When the Al$_{2}$InP$_{2}$As(11$\bar{2}$0) surface (space group P3m1, no. 156) (8.0 Å thick film) is calculated with DFT-PBE, the E$_{vac}$ − E$_{CBM}$ is 4.15 eV.
We ran RPBE on a neutral N vacancy in Ge$_{3}$N$_{4}$ (space group I$\bar{4}$3d, no. 220) (28-atom simulation cell, N-rich chemical potentials) (remark: doubtful: it includes the strain energy of another functional's geometry) and found that its formation energy E$_{f}$ is 2.02 eV.
We ran DFT-PBE on a Bi atom occupying a Sn lattice site in SnSi$_{3}$Ge$_{4}$ (space group P3m1, no. 156) (sublattice concentration 1/4) and found that its density of states N(E) averaged over approximately E$_{F}$ ± 0.4 eV is 0.149 states/eV per atom.
We ran DFT-PBEsol on the orthorhombic NiGe(100) surface (space group Pnma, no. 62) (5.3 Å thick film) and found that its surface energy σ is 1.87 J m-2.
We ran DFT-PBE on a neutral N vacancy (site 3 of 6) in NbTaN$_{2}$ (space group Pm, no. 6) (24-atom cell, chemical potentials of the pure elements) and found that its formation energy E$_{f}$ is 4.45 eV.
When a sheet of CdFeBr4 (space group C2/m) (1 layer) is calculated with DFT-HSE06, the maximum site-projected spin moment is 3.671 Bohr magnetons.
We ran MACE-MPA-0 (machine-learned potential) on the (010) surface of In4AlP4Sb (space group Cm) (6.3 Å film) and found that its surface energy σ is 0.53 J m-2.
We ran DFT-r2SCAN on an In atom occupying an Al lattice site (next to 8 Al, 1 Nb and 3 Ti) in Al$_{6}$NbTi (space group C2/m, no. 12) (sublattice concentration 1/18) and found that its density of states N(E) averaged over approximately E$_{F}$ ± 0.4 eV is 0.303 states/eV per atom.
We ran DFT-PBEsol on a film, in (110) orientation, of Sn (~10 Å thick, outermost Sn replaced by Si) (remark: doubtful) and found that its density of states N(E) averaged over approximately E$_{F}$ ± 0.2 eV is 0.655 states/eV per atom.
We ran DFT (LDA) on a film, in (110) orientation, of TaB (~11 Å thick, outermost Ta replaced by Hf) and found that its electron work function is 3.98 eV.
When MoSeTe (space group R3m) is calculated with PBE+D3(BJ), the conduction-band effective mass is 0.50 m_0.
We ran PW91 on a neutral Cu interstitial in Ga2PAs (space group Cm) (under -0.75% of biaxial strain in the (11-20) plane ({110} on the underlying cubic axes), 36-atom cell, from the pure elements) (remark: doubtful: it includes the strain energy of another functional's geometry) and found that its formation energy E$_{f}$ is 2.24 eV.
We ran DFT-PBE on tavorite FeSO$_{4}$F (space group C2/c, no. 15) (remark: not the ground state) and found that its net spin moment is 0.71 μB/atom.
When a nanosheet of Mo$_{2}$S$_{3}$Se (space group P2$_{1}$/m, no. 11) (1 ML) is calculated with r2SCAN+D3(BJ), the mean nearest-neighbour distance is 2.420 angstrom, the thickness t measured between outermost atomic centres is 3.264 angstrom, the cell length a is 3.204 angstrom and the cell parameter along the b axis is 5.544 angstrom.
We ran DFT-PBEsol on the (11-20) surface of ZrNbN2 (space group P-6m2) (9.1 Å film) and found that its electron work function is 3.85 eV.
We ran PET-MAD-S 1.6 (machine-learned potential) on the (101) surface of Zr2Rh (space group I4/mcm) (4.2 Å film) and found that its surface energy σ is 1.76 J m-2.